Crystal	Space group	System	Functional	Remark	Result
homogeneous gas-phase protolytic reaction between Ti(CH3O)2I2 and CH3OH producing Ti(CH3O)3I and HI	-	-	transition-state theory with Eckart tunneling on PBE0-D3(BJ)//ωB97X-D3(BJ)	the same calculation in ωB97M-V missed its lab check on rates	log₁₀ of the rate coefficient in cm³ molecule⁻¹ s⁻¹ at 100 °C in the high-pressure limit -13.9; log₁₀ of the rate coefficient in cm³ molecule⁻¹ s⁻¹ at 200 °C in the high-pressure limit -14.1; log₁₀ of the rate coefficient in cm³ molecule⁻¹ s⁻¹ at 300 °C in the high-pressure limit -14.2; log₁₀ of the rate coefficient in cm³ molecule⁻¹ s⁻¹ at 400 °C in the high-pressure limit -14.2
F-terminated α-quartz SiO2(0001) (9.7 F/nm²)	-	etch step (*O)2SiF2 + HF(g) + H2O(g) → (*O)SiF3 + *OH + H2O(g) (HF breaking the Si-O back bond, with H2O as the proton's relay), A_cell = 1.44 nm²	RPBE//r2SCAN+rVV10	not checked against measurements; a state may be no true minimum	reaction energy ΔEr (free reactants → free products) 0.32 eV
one Na adatom on H-terminated Ru(0001) with H in every fcc hollow	-	-	r2SCAN+rVV10	this method missed its lab check on metal adatoms	E_ads (vs. isolated atom, negative = bound) -2.250 eV
alpha-quartz GeO2	P3121	(N_{O} + Y_{Ge}) complex, charge 0, spin 1, about C1 symmetry, nucleus: O with 1 Ge at 1.71 Å and 1 Y at 2.09 Å, 2.82 Å from the atom with the most spin	HSE06	-	atomic p spin population ρp (PAW sphere) 0.027 electrons
amorphous In-Ga-O with In:Ga = 1:5	-	O atom (bonded to 1 In and 3 Ga; 3.08 Å from the defect) at interstitial H (charge +1; as a hydroxyl; nearest metals Ga at 2.5 Å, In at 2.6 Å, Ga at 2.6 Å, Ga at 2.7 Å and In at 2.8 Å)	r2SCAN	not checked against measurements; a learned potential made the glass; without the cell's charged background, about 0.2 eV higher per unit of positive charge; with the core hole its sign may differ	initial-state contribution to the O 1s binding energy shift from the average over O atoms in the defect-free film 0.91 eV; defect-induced initial-state shift in the O 1s binding energy of the same atom 0.32 eV
Ruddlesden-Popper Sr5Ti4O13 supercell (2 f.u.) in which Ca replaces 2 of the Sr atoms	-	lowest arrangement found, stress-free, space group Cc, the ideal Ruddlesden-Popper cell's axes a ≤ b	PBEsol	the same calculation in r2SCAN+rVV10 missed its lab check; the cell is polar, so this may be a frozen ferroelectric's response	soft-mode wavenumber along a 40 cm^-1; soft-mode frequency along the b axis 40 cm^-1; soft-mode frequency ωs in the c direction 169 cm^-1; soft-mode dielectric strength normalised to the sum over all polar phonons (E ∥ a) 0.45; ratio of the soft-mode dielectric strength to the ionic permittivity along b 0.45; relative contribution of the soft mode to the lattice dielectric constant along c 0.11
regular Si-Si bond with added OH near the interface of Si4O5N2 on Si(001)	-	1.0 angstroms inside the silicon from interface 1	HISS	one site in one model; a lower structure may be missing; not checked against measurements	OH dissociation energy to the free OH radical, Fermi level at the valence-band edge of silicon 4.77 eV; passivation energy relative to a free OH radical (positive for binding), mid-gap Fermi level in Si 4.06 eV
a-InGaZnO (In:Ga:Zn = 2:2:1)	-	O atom (bonded to 2 In and 1 Ga; 3.46 Å from the defect) at interstitial H (charge -1; as a hydroxyl; nearest metals In at 2.6 Å, Ga at 2.7 Å, In at 2.8 Å, Ga at 2.8 Å and In at 2.8 Å)	HSE06 on r2SCAN geometries	such values missed their lab check; a learned potential made the glass; metals trap two of the electrons, and in HSE06 such forms are almost never as stable as charge +1; includes a lasting rearrangement of the glass	¹⁷O NMR quadrupolar coupling parameter C_Q 5.66 MHz